compound & symmetry & system & functional & remark & result \\
\hline
Sn4PbGe3 & Pm & - & DFT (PBEsol) & - & shortest Ge–neighbor distance in the first coordination shell 2.483 Å; longest Ge bond length in the first coordination shell 2.704 Å \\
Sn2Si3C4Ge & Cm & under biaxial strain of +2% in the (001) plane & DFT (r2SCAN) & doubtful: the k-mesh, or the interpolation on it, may be too coarse & shortest Ge–neighbor distance in the first coordination shell 2.275 Å; longest Ge bond length in the first coordination shell 2.368 Å \\
Ir2GeSi & P21 & - & DFT (PBE) & - & shortest Ge–neighbor distance in the first coordination shell 2.518 Å; longest Ge bond length in the first coordination shell 3.041 Å \\
SnGeSSe & P21/m & - & rev-vdW-DF2 & - & shortest Ge–neighbor distance in the first coordination shell 2.453 Å; longest Ge bond length in the first coordination shell 2.644 Å \\
Co2Ni2GeSi3 & Pm & - & DFT (PBE) & - & shortest Ge–neighbor distance in the first coordination shell 2.352 Å; longest Ge bond length in the first coordination shell 2.639 Å \\
CaH2GeO4 & I-42d & at 3 GPa & DFT (r2SCAN) & doubtful: two programs disagree under PBEsol & shortest Ge–neighbor distance in the first coordination shell 1.756 Å; longest Ge bond length in the first coordination shell 1.756 Å \\
Si2GeO6 & C2 & +1.5% [100] uniaxial strain, lateral dimensions fixed & DFT (PBE) & doubtful & shortest Ge–neighbor distance in the first coordination shell 1.753 Å; longest Ge bond length in the first coordination shell 1.755 Å \\
Sn2Si4C3Ge3 & P3m1 & under biaxial strain of +1.2% in the (0001) plane & rev-vdW-DF2 & doubtful & shortest Ge–neighbor distance in the first coordination shell 2.286 Å \\